r2SCAN+rVV10 predicts that ZrNbSe4 (P2/m) has an average distance from the Nb site to its 6 nearest neighbors of 2.620 Å. r2SCAN+D3(BJ) gives TiNb3SSe7 (Pm) an average distance from the Nb site to its 6 nearest neighbors of 2.584 Å. rev-vdW-DF2 predicts that HfNbPt2S8 (P2/m) has an average distance from the Nb site to its 6 nearest neighbors of 2.490 Å. DFT-r2SCAN predicts that Nb3SnO8 (P2) has an average distance from the Nb site to its 6 nearest neighbors of 2.047 Å. r2SCAN+D3(BJ) predicts that NbSn4S8Se2 (C2/m) has an average distance from the Nb site to its 6 nearest neighbors of 2.535 Å. r2SCAN+rVV10 gives Nb2Sn3Se10 (C2/m) an average distance from the Nb site to its 6 nearest neighbors of 2.621 Å. DFT-r2SCAN predicts that Ca2RuNbO6 (C2/m) has an average distance from the Nb site to its 6 nearest neighbors of 1.981 Å. rev-vdW-DF2 predicts that HfZr2NbSe8 (P2/m) has an average distance from the Nb site to its 6 nearest neighbors of 2.637 Å. r2SCAN+D3(BJ) gives Hf2NbTe6 (C2/m) an average distance from the Nb site to its 6 nearest neighbors of 2.826 Å. DFT-r2SCAN predicts that NbZr5N5 (C2/m) has an average distance from the Nb site to its 6 nearest neighbors of 2.271 Å. r2SCAN+rVV10 predicts that NbPdTe4 (Cm) has an average distance from the Nb site to its 6 nearest neighbors of 2.791 Å. DFT-r2SCAN predicts that NbMoSn2S8 (C2/m) has an average distance from the Nb site to its 6 nearest neighbors of 2.479 Å. r2SCAN+D3(BJ) predicts that Nb2ReS6 (Cm) has an average distance from the Nb site to its 6 nearest neighbors of 2.453 Å.